Calculations on polar orthorhombic (Pca21) HfO2 with Ba on 3.12% of the cation sites and compensating vacancies on 1.56% of the O sites ((001) film at 0% biaxial strain, one quasi-random Hf31BaO63 cell, uniform polarization reversal through the tetragonal structure) with r²SCAN+rVV10 (remark: the tetragonal structure is distorted) yield a mean anion–cation relative displacement of 0.527 Å and a path-averaged Z* per anion of -1.95 e.
Calculations on charge-compensated La/Ge co-doped polar orthorhombic Hf$_{0.5}$Zr$_{0.5}$O$_{2}$ (Pca2_1) with La on 6.25% and Ge on 3.12% of cation sites and vacancies on 1.56% of O sites (zero stress, single Zr$_{15}$Hf$_{14}$La$_{2}$GeO$_{63}$ SQS, homogeneous polarization switching via the tetragonal phase) with r²SCAN+rVV10 (remark: includes an atom's hop to another site) yield a mean anion–cation relative displacement of 0.518 Å and a path-averaged Z* per anion of -1.96 e.
With r²SCAN+rVV10, we obtain for Ge-alloyed polar Pca2₁ Hf$_{0.5}$Zr$_{0.5}$O$_{2}$ with Ge on 3.12% of cation sites (zero stress, single Zr$_{16}$Hf$_{15}$GeO$_{64}$ SQS, homogeneous polarization switching via Pbcm, O ions crossing the cation planes) a mean anion–cation relative displacement of 0.732 Å and a path-averaged Z* per anion of -2.04 e.
With r²SCAN+rVV10, we obtain for wurtzite AlN doped with 8.33% La on the cation sites, with the dopants aligned in continuous columns along the c axis (stress-free conditions, Al$_{44}$La$_{4}$N$_{48}$ computational cell, concerted polarization reversal of the whole cell via the layered hexagonal geometry) a mean anion–cation relative displacement of 1.222 Å and a path-averaged Z* per anion of -2.94 e.
With r²SCAN+rVV10, we obtain for polar orthorhombic (Pca21) Hf0.5Zr0.5O2 with Gd on 3.12% of the cation sites and F on 1.56% of the anion sites (stress-free, one quasi-random Zr16Hf15GdO63F cell, uniform polarization reversal with oxygen crossing the cation planes, through Pbcm) a mean anion–cation relative displacement of 0.697 Å and a path-averaged Z* per anion of -2.00 e.
Calculations on polar orthorhombic (Pca21) Hf0.5Zr0.5O2 with Ti on 6.25% of the cation sites ((001) film at -2% biaxial strain, one quasi-random Hf15Zr15Ti2O64 cell, uniform polarization reversal with the polar and spacer layers swapping roles) with r²SCAN+rVV10 yield a mean anion–cation relative displacement of 0.608 Å and a path-averaged Z* per anion of -2.04 e.
Calculations on lanthanum-doped wurtzite Al$_{0.75}$Sc$_{0.25}$N (16.7% of cation sites) ((0001) thin film, in-plane biaxial strain 0%, one Al$_{28}$Sc$_{12}$La$_{8}$N$_{48}$ quasirandom supercell, homogeneous ferroelectric switching along the path through the planar h-BN-like configuration) with r²SCAN+rVV10 yield a mean anion–cation relative displacement of 1.115 Å and a path-averaged Z* per anion of -2.97 e.
Calculations on polar orthorhombic (Pca21) ZrO2 with Gd on 6.25% of the cation sites, Ti on 3.12% of the cation sites and compensating vacancies on 1.56% of the O sites (stress-free, one quasi-random Zr29Gd2TiO63 cell, uniform polarization reversal with the polar and spacer layers swapping roles) with r²SCAN+rVV10 yield a mean anion–cation relative displacement of 0.516 Å and a path-averaged Z* per anion of -1.97 e.
With r²SCAN+rVV10, we obtain for charge-compensated La/Si co-doped polar orthorhombic Hf$_{0.5}$Zr$_{0.5}$O$_{2}$ (Pca2_1) with La on 6.25% and Si on 3.12% of cation sites and vacancies on 1.56% of O sites (fully relaxed at zero stress, one Zr$_{15}$Hf$_{14}$La$_{2}$SiO$_{63}$ special quasirandom structure, uniform switching path that exchanges the polar and spacer layers) (remark: includes an atom's hop to another site) a mean anion–cation relative displacement of 0.539 Å and a path-averaged Z* per anion of -1.96 e.
With r²SCAN+rVV10, we obtain for wurtzite GaN with Be on 16.7% of the cation sites and Sn on 16.7% of the cation sites (stress-free, one quasi-random Ga32Be8Sn8N48 cell, uniform polarization reversal through the layered hexagonal structure) a mean anion–cation relative displacement of 1.265 Å and a path-averaged Z* per anion of -2.97 e.
Calculations on Pca2₁ HfO$_{2}$ with La on 6.25% and Nb on 6.25% of the cation sites (zero stress, single Hf$_{28}$La$_{2}$Nb$_{2}$O$_{64}$ SQS, homogeneous polarization switching via the tetragonal phase) with r²SCAN+rVV10 (remark: the tetragonal structure is distorted) yield a mean anion–cation relative displacement of 0.563 Å and a path-averaged Z* per anion of -1.96 e.
With r²SCAN+rVV10, we obtain for wurtzite AlN with 8.33% Ca and 8.33% Ti on the cation sublattice (zero pressure, single Al$_{40}$Ca$_{4}$Ti$_{4}$N$_{48}$ SQS realization, uniform (no nucleation or domain walls) switching through the layered hexagonal structure) a mean anion–cation relative displacement of 1.154 Å and a path-averaged Z* per anion of -3.01 e.
Calculations on polar orthorhombic ZrO$_{2}$ (space group 29) with cation-site Sr at 3.12% and compensating O vacancies on 1.56% of the O sublattice ((001) epitaxial film, biaxial strain of -3%, alloy modelled by one Zr$_{31}$SrO$_{63}$ SQS, spatially uniform switching by oxygen transit through the metal planes, via Pbcm) with r²SCAN+rVV10 yield a mean anion–cation relative displacement of 0.664 Å and a path-averaged Z* per anion of -1.93 e.
With r²SCAN+rVV10, we obtain for charge-compensated Y/Ga co-doped polar orthorhombic Hf$_{0.5}$Zr$_{0.5}$O$_{2}$ (Pca2_1) with Y on 3.12% and Ga on 3.12% of cation sites and vacancies on 1.56% of O sites (zero stress, single Hf$_{15}$Zr$_{15}$YGaO$_{63}$ SQS, homogeneous polarization switching via the tetragonal phase) a mean anion–cation relative displacement of 0.515 Å and a path-averaged Z* per anion of -1.97 e.
With r²SCAN+rVV10, we obtain for polar orthorhombic HfO$_{2}$ (space group 29) with cation-site Fe at 12.5% and compensating O vacancies on 3.12% of the O sublattice (zero stress, single Hf$_{28}$Fe$_{4}$O$_{62}$ SQS, homogeneous polarization switching via the tetragonal phase) a mean anion–cation relative displacement of 0.480 Å and a path-averaged Z* per anion of -1.94 e.
With r²SCAN+rVV10, we obtain for Pca2₁ ZrO$_{2}$ with In on 3.12% and Nb on 3.12% of the cation sites (zero stress, single Zr$_{30}$InNbO$_{64}$ SQS, homogeneous polarization switching via the tetragonal phase) a mean anion–cation relative displacement of 0.573 Å and a path-averaged Z* per anion of -1.97 e.
With r²SCAN+rVV10, we obtain for wurtzite Al$_{0.67}$Sc$_{0.33}$N with 8.33% Ca on the cation sublattice and 8.33% O on the anion sublattice (zero pressure, single Al$_{28}$Sc$_{16}$Ca$_{4}$N$_{44}$O$_{4}$ SQS realization, uniform (no nucleation or domain walls) switching through the layered hexagonal structure) a mean anion–cation relative displacement of 1.006 Å and a path-averaged Z* per anion of -2.94 e.
Calculations on indium-doped wurtzite Al$_{0.83}$Sc$_{0.17}$N (12.5% of cation sites) (zero pressure, single Al$_{34}$Sc$_{8}$In$_{6}$N$_{48}$ SQS realization, uniform (no nucleation or domain walls) switching through the layered hexagonal structure) with r²SCAN+rVV10 yield a mean anion–cation relative displacement of 1.171 Å and a path-averaged Z* per anion of -2.98 e.
Calculations on polar orthorhombic Hf$_{0.5}$Zr$_{0.5}$O$_{2}$ (space group 29) with cation-site Ca at 3.12% and compensating O vacancies on 1.56% of the O sublattice ((001) epitaxial film, biaxial strain of -2%, alloy modelled by one Zr$_{16}$Hf$_{15}$CaO$_{63}$ SQS, spatially uniform switching by oxygen transit through the metal planes, via Pbcm) with r²SCAN+rVV10 yield a mean anion–cation relative displacement of 0.691 Å and a path-averaged Z* per anion of -1.96 e.
With r²SCAN+rVV10, we obtain for polar orthorhombic (Pca21) HfO2 with Ba on 3.12% of the cation sites and compensating vacancies on 1.56% of the O sites (stress-free, one quasi-random Hf31BaO63 cell, uniform polarization reversal with oxygen crossing the cation planes, through Pbcm) a mean anion–cation relative displacement of 0.669 Å and a path-averaged Z* per anion of -2.05 e.
With r²SCAN+rVV10, we obtain for charge-compensated La/Y co-doped polar orthorhombic HfO$_{2}$ (Pca2_1) with La on 6.25% and Y on 6.25% of cation sites and vacancies on 3.12% of O sites (zero stress, single Hf$_{28}$La$_{2}$Y$_{2}$O$_{62}$ SQS, homogeneous polarization switching via Pbcm, O ions crossing the cation planes) a mean anion–cation relative displacement of 0.774 Å and a path-averaged Z* per anion of -2.02 e.
With r²SCAN+rVV10, we obtain for wurtzite GaN with Mg on 4.17% of the cation sites and Si on 4.17% of the cation sites (stress-free, one quasi-random Ga44Mg2Si2N48 cell, uniform polarization reversal through the layered hexagonal structure) a mean anion–cation relative displacement of 1.272 Å and a path-averaged Z* per anion of -2.97 e.
Calculations on polar orthorhombic ZrO$_{2}$ (space group 29) with cation-site Sc at 6.25% and compensating O vacancies on 1.56% of the O sublattice ((001) epitaxial film, biaxial strain of +1%, alloy modelled by one Zr$_{30}$Sc$_{2}$O$_{63}$ SQS, spatially uniform switching where the spacer layers turn polar and the polar layers turn into spacers) with r²SCAN+rVV10 yield a mean anion–cation relative displacement of 0.519 Å and a path-averaged Z* per anion of -1.93 e.
With r²SCAN+rVV10, we obtain for polar orthorhombic Hf$_{0.5}$Zr$_{0.5}$O$_{2}$ (space group 29) with cation-site B at 12.5% and compensating O vacancies on 3.12% of the O sublattice (zero stress, single Hf$_{14}$Zr$_{14}$B$_{4}$O$_{62}$ SQS, homogeneous polarization switching via Pbcm, O ions crossing the cation planes) a mean anion–cation relative displacement of 0.846 Å and a path-averaged Z* per anion of -2.01 e.